DFT results

With hybrid DFT (HSE06), we obtain for N on Ge's site in GeSi3 (P-4m2) a (1+/0) thermodynamic transition level above the valence band edge of 0.29 eV, a (1+/0) thermodynamic transition level below the conduction band edge of 0.63 eV, a (0/1-) thermodynamic transition level above the valence band edge of 0.79 eV and a (0/1-) thermodynamic transition level below the conduction band edge of 0.13 eV. Calculations on the sulfur vacancy (VS) in Al4CdSb4S (R3m) with DD-RSH-CAM yield a (2+/0) thermodynamic transition level above the valence band edge of 0.15 eV and a (2+/0) thermodynamic transition level below the conduction band edge of 1.30 eV. Calculations on a complex of a silicon-for-aluminum substitution and a calcium-for-lanthanum substitution (SiAl–CaLa) in rhombohedral lanthanum aluminum oxide with hybrid DFT (HSE06) yield a (1+/0) thermodynamic transition level above the valence band edge of 0.15 eV and a (1+/0) thermodynamic transition level below the conduction band edge of 5.31 eV. Calculations on As on Ge's site in MgGeSb2 (I-42d) with hybrid DFT (HSE06) yield a (1+/0) thermodynamic transition level above the valence band edge of 0.63 eV and a (1+/0) thermodynamic transition level below the conduction band edge of 0.37 eV. With r²SCAN+rVV10 with HSE06 band edges, we obtain for the cadmium self-interstitial (Cd_i) in CdZnSe2 (cadmium zinc selenide) (P-4m2) (remark: further charges may be stable) a (2+/0) thermodynamic transition level above the valence band edge of 1.73 eV and a (2+/0) thermodynamic transition level below the conduction band edge of 0.11 eV. With hybrid DFT (HSE06), we obtain for the hydrogen interstitial (H_i) in CdCu2GeTeSe3 (Cm) a (1+/1-) thermodynamic transition level above the valence band edge of 0.63 eV and a (1+/1-) thermodynamic transition level below the conduction band edge of 0.17 eV. Calculations on a tellurium-for-antimony substitution (TeSb) in zinc antimonite (ZnSb2O4) (P4_2/mbc) with r²SCAN with HSE06 band edges (remark: further charges may be stable) yield a (1+/1-) thermodynamic transition level above the valence band edge of 2.72 eV and a (1+/1-) thermodynamic transition level below the conduction band edge of 0.91 eV. Calculations on an iron-for-terbium substitution in Bi₂BrO₄Tb (#123) with r²SCAN with HSE06 band edges (remark: 4f levels left out) yield a (1+/0) thermodynamic transition level above the valence band edge of 0.49 eV and a (0/1-) thermodynamic transition level below the conduction band edge of 0.04 eV. Calculations on a titanium-for-niobium substitution (TiNb) in indium orthoniobate (InNbO4) (P2/c) with r²SCAN with HSE06 band edges (remark: further charges may be stable) yield a (1+/1-) thermodynamic transition level above the valence band edge of 1.15 eV and a (1+/1-) thermodynamic transition level below the conduction band edge of 3.66 eV. With hybrid DFT (HSE06), we obtain for the magnesium vacancy (VMg) in Mg3Al14O24 (magnesium aluminum oxide) (Cm) (on the 2a site, fractional coordinates 0.51, 0, 0.76) (remark: further charges may be stable) a (2+/1+) thermodynamic transition level above the valence band edge of 0.74 eV. With r²SCAN with HSE06 band edges, we obtain for antisite vanadium on the aluminum sublattice in aluminum orthovanadate (AlVO4) (C2/m) a (2+/1+) thermodynamic transition level above the valence band edge of 2.37 eV, a (2+/1+) thermodynamic transition level below the conduction band edge of 1.50 eV, a (1+/0) thermodynamic transition level above the valence band edge of 2.58 eV, a (1+/0) thermodynamic transition level below the conduction band edge of 1.29 eV, a (0/1-) thermodynamic transition level above the valence band edge of 3.24 eV and a (0/1-) thermodynamic transition level below the conduction band edge of 0.63 eV. With hybrid DFT (HSE06), we obtain for F on O's site next to F on O's site in ZrSiO4 (I41/amd) (remark: F_O–F_O(0) is lower with its parts further apart; the host may rearrange around F_O–F_O(0); the host may rearrange around F_O–F_O(-1)) a (0/1-) thermodynamic transition level above the valence band edge of 5.84 eV and a (0/1-) thermodynamic transition level below the conduction band edge of 0.62 eV. With hybrid DFT (HSE06), we obtain for antisite selenium on the indium sublattice (SeIn) in InCu2BSe4 (I-4) a (2-/3-) thermodynamic transition level above the valence band edge of 1.58 eV and a (2-/3-) thermodynamic transition level below the conduction band edge of 0.13 eV. Calculations on the hydrogen interstitial (H_i) in chalcostibite copper antimony disulphide with DD-RSH-CAM yield a (1+/1-) thermodynamic transition level above the valence band edge of 1.16 eV and a (1+/1-) thermodynamic transition level below the conduction band edge of 0.63 eV. With hybrid DFT (HSE06), we obtain for a tin-for-bismuth substitution (SnBi) in BiAg2SbSe4 (Imma) a (1+/1-) thermodynamic transition level above the valence band edge of 0.32 eV and a (1+/1-) thermodynamic transition level below the conduction band edge of 0.34 eV. With r²SCAN with HSE06 band edges, we obtain for a rhenium-for-zinc substitution (ReZn) in zincite (zinc(II) oxide) a (4+/3+) thermodynamic transition level above the valence band edge of 0.34 eV and a (4+/3+) thermodynamic transition level below the conduction band edge of 2.18 eV.